Simulation summary

When an O vacancy near the interface of amorphous HfO2 on amorphous Al2O3 (0.1 Å into the amorphous Al2O3 from interface 1, at a site bonded to 1 Al + 2 Hf) is calculated with TASK (remark: one site in one model; a metastable level in HSE06; the same calculation in HSE06 missed its lab check), the E$_{t}$ − E$_{v}$ (0/-1), a-HfO$_{2}$ is 4.48 eV.